First-principles data

Q: What does DFT (PBEsol) give for InBN2 [P-4m2]?
A: The direction-averaged hole mass mh (harmonic mean) is 0.294 m_e, the Hill shear modulus is 114.0 GPa, the VRH Young's modulus is 291.6 GPa, the maximum zone-centre vibrational frequency of the computational cell is 881.1 cm⁻¹, the Poisson's ratio (Hill) is 0.279 and the longitudinal wave speed cL in a polycrystal is 7.599 km/s.